Ba4CuAu [P2/m, No. 10] was studied in HSEsol+SOC, where its density of electronic states g(E) within roughly 0.4 eV on either side of the Fermi level equals 0.819 states/eV per atom.

RuIr3 [Pm-3m] was studied in PBEsol+SOC, where its density of electronic states g(E) within roughly 0.4 eV on either side of the Fermi level equals 0.934 states/eV per atom.

Within HISS, TaNbGa2 [Pm, No. 6] is found to have a density of electronic states g(E) within roughly 0.4 eV on either side of the Fermi level of 0.186 states/eV per atom and a largest normal-mode wavenumber at the simulation cell's Brillouin-zone center of 319.6 cm⁻¹.

Nb2SeS [Pmm2] was studied in DFT-LDA, where its density of electronic states g(E) within roughly 0.4 eV on either side of the Fermi level equals 0.627 states/eV per atom.

Within HISS, Mg3Hf2ZrPd6 [Immm, No. 71] is found to have a density of electronic states g(E) within roughly 0.4 eV on either side of the Fermi level of 0.465 states/eV per atom.

Within GGA-PBEsol, Zr3Co4Ge4 [Immm, No. 71] ((001) biaxial strain, ε = -1.6%) is found to have a density of electronic states g(E) within roughly 0.4 eV on either side of the Fermi level of 0.706 states/eV per atom, a strain energy of 8.481 meV/atom and a mean in-plane normal stress in the tension-positive convention of -6.104 GPa.

Within DFT-LDA, TaSi5C6 [P3m1, No. 156] is found to have a density of electronic states g(E) within roughly 0.4 eV on either side of the Fermi level of 0.186 states/eV per atom.

Ti7MnGe4 [C2/m, No. 12] ((001) biaxial strain, ε = +1.6%) was studied in OFR2, where its density of electronic states g(E) within roughly 0.4 eV on either side of the Fermi level equals 0.736 states/eV per atom.